Within r²SCAN, Heusler Rh2MnGe (space group Fm-3m) is found to have an interband ε2 (0.5 eV) of 19, an interband ε2 (0.75 eV) of 20, an interband ε2 (1 eV) of 17, an interband ε2 (1.25 eV) of 16, an interband ε2 (1.5 eV) of 17 and an interband ε2 (2 eV) of 16.